Simulation summary

At the r2SCAN meta-GGA level, KCuS (P63/mmc) shows a calculated energy gap of 0.9 eV.
According to r2SCAN+SOC, Sc3Sb2Se (Immm) (under uniaxial strain of -2.4% in the [100] direction) has a calculated energy gap of 0.0 eV.
According to HISS, B2PAs (I-42d) (ε = -4.5% along [110], all other strain components zero) has a calculated energy gap of 1.8 eV.
At the HSE06+D3 level, cadmium selenide (P3_221) (with the lattice vectors of HgSe) shows a calculated energy gap of 0.7 eV. Experimentally, unstrained CdSe (hexagonal, P63mc) has a band gap of 1.8 eV.
According to DFT-LDA, quicklime (pressurized to 4 GPa) has a calculated energy gap of 3.4 eV. In experiments on CaO (Fm-3m) at ambient pressure, the band gap is 6.9 eV (direct, from optical data).
At the AM05 level, intermetallic YAu2AgGa2 (P-3m1) shows a calculated energy gap of 0.0 eV.
At the HLE16 level, RbLi2InBr4Cl2 (P-1) shows a calculated energy gap of 3.7 eV.
According to DFT-LDA, Rb2Au2SeS (Amm2) has a calculated energy gap of 1.7 eV.